DFT results

Ca₈O₉ (Immm), no spin by r²SCAN => density 3.30 g/cm³, cohesive energy 5.45 eV/atom
Sb₄Sc₅Se (R-3m) by r²SCAN => bulk modulus 72 GPa
GaNV₃ (Cmcm), (130) face by r²SCAN (remark: on (130), next to Ga and V) => energy of H2's fragments side by side in r2SCAN -1.18 eV
GeLu₃Se₂ (Immm), (105) face by r2SCAN+rVV10 => work function 3.07 eV